DFT results

## CoNi$_{2}$Zn (R$\bar{3}$m), (10$\bar{1}$0) surface plane, 5.8 Å film
LDA results
density of states within about 0.2 eV of the Fermi energy: 1.213 states/eV per atom
spin polarization near E$_{F}$: -59.82 %
largest local magnetic moment (spin contribution): 1.805 μB

## In$_{2}$AlF$_{6}$ (C2/m), (010) surface plane, 3.6 Å film
SG4 results
density of states within about 0.2 eV of the Fermi energy: 0.068 states/eV per atom

## La$_{2}$RhPtP$_{2}$ (P$\bar{6}$m2), (11$\bar{2}$0) surface plane, 6.2 Å film
PBEsol results
density of states within about 0.2 eV of the Fermi energy: 0.796 states/eV per atom

## YScIrZn (F$\bar{4}$3m), (110) surface plane, 9.5 Å film
vdW-DF3-opt1 results
density of states within about 0.2 eV of the Fermi energy: 0.820 states/eV per atom

## MnFeCoNi (P3m1), (11-20) surface, 6.1 Å film
r2SCAN results
density of states within about 0.2 eV of the Fermi energy: 0.652 states/eV per atom
spin polarization near E$_{F}$: -55.15 %
largest local magnetic moment (spin contribution): 4.200 μB

## RhNi3 (P63/mmc), (10-10) surface, 8.8 Å film
TM results
density of states within about 0.2 eV of the Fermi energy: 1.518 states/eV per atom
spin polarization near E$_{F}$: -71.71 %
largest local magnetic moment (spin contribution): 0.923 μB

## Co$_{4}$Pt$_{2}$Cu (R$\bar{3}$m), (11$\bar{2}$0) surface plane, 5.2 Å film
optB88-vdW results
density of states within about 0.2 eV of the Fermi energy: 1.152 states/eV per atom
spin polarization near E$_{F}$: -66.09 %
largest local magnetic moment (spin contribution): 1.903 μB

## VWSn (I4/mmm), (101) surface plane, 6.2 Å film
r2SCAN+SOC results
density of states within about 0.2 eV of the Fermi energy: 0.822 states/eV per atom

## Fe$_{6}$PtPdNi$_{2}$ (P4mm), (110) surface plane, 7.5 Å film
BEEF-vdW results
density of states within about 0.2 eV of the Fermi energy: 0.939 states/eV per atom
spin polarization near E$_{F}$: -62.16 %
largest local magnetic moment (spin contribution): 3.055 μB

## HfCoSi (I4/mmm), (100) surface plane, 9.2 Å film
r2SCAN results
density of states within about 0.2 eV of the Fermi energy: 0.684 states/eV per atom

## Hf$_{2}$NiC (Cmcm), (001) surface plane, 10.1 Å film
PBEsol results
density of states within about 0.2 eV of the Fermi energy: 0.642 states/eV per atom

## V$_{3}$W$_{3}$Mo (P$\bar{1}$), (001) surface plane, 12.1 Å film
r2SCAN results
density of states within about 0.2 eV of the Fermi energy: 0.758 states/eV per atom

## CaCo4As2, (100) film, about 14 Å thick (on the ordered crystal's own axes), with P for the outermost As
r2SCAN results
density of states within about 0.2 eV of the Fermi energy: 0.684 states/eV per atom
spin polarization near E$_{F}$: -20.60 %
largest local magnetic moment (spin contribution): 1.781 μB

## LuSn$_{2}$ (Cmcm), (001) surface plane, 8.5 Å film
HSE06 results
density of states within about 0.2 eV of the Fermi energy: 0.455 states/eV per atom

## Ca$_{2}$YAu$_{3}$ (Cmmm), (010) surface plane, 22.8 Å film
LDA results
density of states within about 0.2 eV of the Fermi energy: 0.648 states/eV per atom

## TaAlN$_{2}$ (P3m1), (11$\bar{2}$0) surface plane, 4.7 Å film
PBEsol results
density of states within about 0.2 eV of the Fermi energy: 0.317 states/eV per atom